First-principles data

PBEsol ΔSCF on r²SCAN+rVV10 geometries run on bare GaN(10-10), O atom (in CHO2; bonded to C, and to Ga of the surface; one of 2 alike) of reacted HCOOH (split into CHO2 (on Ga) and H (on N)), coverage 1.01 per nm² (remark: not checked against measurements; other products may be lower) finished: O 1s binding energy minus that of O bonded to C in gaseous HCOOH = -1.21 eV
PBEsol ΔSCF on r²SCAN+rVV10 geometries run on bare Ru(0001), O atom (bonded to C and Hf, and to Ru of the surface; one of 3 alike) of intact adsorbed Hf(OiPr)4, coverage 0.63 per nm² (remark: not checked against measurements) finished: core-level O 1s binding-energy shift (relative to O bonded to C and Hf in gaseous Hf(OiPr)4, after adding the adsorbate-free surface's work function) = -0.28 eV
r²SCAN ΔSCF on HSE06 geometries run on SiO2/Si(001), O atom (bonded to 2 Si at 1.59 to 1.63 Å with an angle of 143°; 3.9 Å from the defect's centre; 0.2 Å into the Si from the interface) at C on Si's site with added H (charge -1; 3.8 Å into the Si from the interface) in a stack (remark: atoms' shifts narrowly missed their lab check; one small model of the interface; includes this model's interface dipole) finished: O 1s core-electron binding energy shift (ΔCEBE), zeroed at the interior average of the amorphous SiO2 film without the defect = -1.65 eV
r²SCAN ΔSCF run on amorphous Ga2O3, O atom (neighbours Ga at 1.84 Å (which has 4 O), Ga at 1.90 Å (5 O), Ga at 2.01 Å (5 O)), defect-free, quenched sample 7 (remark: not checked against measurements; a learned potential made the glass) finished: ΔBE(O 1s) relative to the O mean in the defect-free film = -0.72 eV